DFT results

Al8NiCoRh2Ru4 (Cmmm, orthorhombic); DFT (PBEsol); average bond length from Co to its 14 closest atoms 2.710 angstrom